Calculations on KLiHgF6 (11-20) [No. 149] (8.1 Å thick layer) with HSE (remark: doubtful: the cells may differ in a second way, such as a distortion that only some of them made, so their differences needn't come from the stated change) yield an electron affinity of 8.14 eV.
Calculations on a thin film exposing the (010) face of ferrous pyrophosphate (Fe2P2O7) (ca. 12 Å thick) with r²SCAN yield an electron affinity of 3.47 eV.
With r²SCAN+SOC, we obtain for Sc2SiSe (11-20) [No. 166] (3.8 Å thick layer) an electron affinity of 3.89 eV.
With HSE06+D3, we obtain for a sheet of NaCN4H3O [Pmma] (2 layers) an electron affinity of 1.37 eV.
Calculations on K2VBr6 (001) [No. 12] (5.9 Å thick layer) with HSE yield an electron affinity of 5.08 eV.
With HSE03, we obtain for a 2D slab of Pt3TeS5 (remark: doubtful) an electron affinity of 4.05 eV.
With SOGGA, we obtain for Li2BaSiTe4 (100) [No. 121] (3.7 Å thick layer) an electron affinity of 3.57 eV.
With LDA, we obtain for BaCaCdPAs (110) [No. 36] (12.7 Å thick layer) an electron affinity of 2.43 eV.